Calculated properties

RPBE on rescaled r²SCAN geometries predicts that one additional He atom incorporated in an amorphous Ti42Si8N50 matrix (mean over sampled cells, zero-point vibrations neglected) (remark: not checked against measurements; a cell of the glass isn't fully settled; a most stable site has a host atom moved to another place, and a lower one may have been missed; a learned potential made the glass) has a solution energy of helium at the most stable site per atom, w.r.t. He gas of 0.58 eV. DFT (r2SCAN) predicts that one additional O atom incorporated in an amorphous Cu50Zr50 matrix (one cell, lowest-energy site, Zr neighbor distances 2.18, 2.23, 2.28, 2.34, 2.36, 2.49 Å, no zero-point correction) (remark: not checked against measurements; a learned potential made the glass) has a solution energy Es per dissolved atom at the energetically preferred site, from O2 gas (spin S = 1) of -5.88 eV. RPBE on rescaled r²SCAN geometries predicts that an extra Br atom in amorphous Ta2N (in one cell, at the most stable site, with nearby atoms Ta 2.61, Ta 2.63, Ta 2.71, Ta 2.75, Ta 2.76, N 2.89 Å away, without zero-point energy) (remark: not checked against measurements; a cell of the glass isn't fully settled; a most stable site has a host atom moved to another place, and a lower one may have been missed; a learned potential made the glass) has an absorption energy per atom at the most stable site relative to Br2 gas of 0.60 eV. DFT (r2SCAN) predicts that one additional O atom incorporated in an amorphous W64B20N16 matrix (mean over sampled cells, zero-point vibrations neglected) (remark: not checked against measurements; a most stable site has a host atom moved to another place, and a lower one may have been missed; a learned potential made the glass) has a solution energy Es per dissolved atom at the energetically preferred site, from O2 gas (spin S = 1) of -2.69 eV. RPBE on rescaled r²SCAN geometries gives one additional S atom incorporated in an amorphous Ti35Al15N50 matrix (in one cell, at the most stable site, with nearby atoms Al 2.33, Ti 2.46, Ti 2.50, Ti 2.55, Ti 2.57, Ti 2.69 Å away, without zero-point energy) (remark: not checked against measurements; a most stable site has a host atom moved to another place, and a lower one may have been missed; a learned potential made the glass) a solution energy Es per dissolved atom at the energetically preferred site, from S2 gas (spin S = 1) of -1.52 eV. RPBE on rescaled r²SCAN geometries gives one additional Ar atom incorporated in an amorphous Ta36Si14N50 matrix (in one cell, at the most stable site, with nearby atoms N 2.69, Ta 2.72, Ta 2.75, N 2.78, N 2.88, N 2.88, Ta 3.11, Ta 3.38 Å away, without zero-point energy) (remark: not checked against measurements; a most stable site has a host atom moved to another place, and a lower one may have been missed; a learned potential made the glass) a solution energy of argon at the most stable site per atom, w.r.t. Ar gas of 2.42 eV. PBEsol on rescaled r²SCAN geometries gives an extra O atom in amorphous Hf41Si11N48 (in one cell, at the most stable site, with nearby atoms Hf 2.13, Hf 2.18, Hf 2.21, Hf 2.34, Hf 2.35 Å away, without zero-point energy) (remark: not checked against measurements; a learned potential made the glass) a solution energy Es per dissolved atom at the energetically preferred site, from O2 gas (spin S = 1) of -4.17 eV. PBEsol on rescaled r²SCAN geometries predicts that an extra C atom in amorphous TaC (mean over cells, without zero-point energy) (remark: not checked against measurements; the glass itself settled at a site, which makes this unsure; a cell of the glass isn't fully settled; a most stable site has a host atom moved to another place, and a lower one may have been missed; a learned potential made the glass) has a lowest-energy-site solution energy per atom vs. diamond of -0.36 eV. RPBE on rescaled r²SCAN geometries gives an extra Cl atom in amorphous W2N (mean over cells, without zero-point energy) (remark: not checked against measurements; the glass itself settled at a site, which makes this unsure; a cell of the glass isn't fully settled; a most stable site has a host atom moved to another place, and a lower one may have been missed; a learned potential made the glass) an absorption energy per atom at the most stable site relative to Cl2 gas of 0.56 eV. DFT (r2SCAN) predicts that an extra F atom in amorphous Ta50C25N25 (in one cell, at the most stable site, with nearby atoms Ta 2.12, Ta 2.16, Ta 2.52 Å away, without zero-point energy) (remark: not checked against measurements; a site's energy may be too low, if the glass itself settled; a most stable site has a host atom moved to another place, and a lower one may have been missed; a learned potential made the glass) has an absorption energy per atom at the most stable site relative to F2 gas of -4.02 eV. RPBE on rescaled r²SCAN geometries gives one additional O atom incorporated in an amorphous W2N matrix (one cell, lowest-energy site, 5 × W at 2.08, 2.22, 2.30, 2.37, 2.46 Å, zero-point energy not included) (remark: not checked against measurements; the glass itself settled at a site, which makes this unsure; a cell of the glass isn't fully settled; a most stable site has a host atom moved to another place, and a lower one may have been missed; a learned potential made the glass) a solution energy Es per dissolved atom at the energetically preferred site, from O2 gas (spin S = 1) of -2.94 eV. PBEsol on rescaled r²SCAN geometries predicts that an extra Ar atom in amorphous MoN (in one cell, at the most stable site, with nearby atoms N 2.65, N 2.68, N 2.74, Mo 2.77, Mo 2.84, Mo 2.85, N 2.94, Mo 2.97, N 3.00, Mo 3.23, Mo 3.25, Mo 3.32, Mo 3.33, Mo 3.43, Mo 3.46 Å away, without zero-point energy) (remark: not checked against measurements; the glass itself settled at a site, which makes this unsure; a site's energy may be too low, if the glass itself settled; a most stable site has a host atom moved to another place, and a lower one may have been missed; a learned potential made the glass) has a solution energy of argon at the most stable site per atom, w.r.t. Ar gas of 3.57 eV.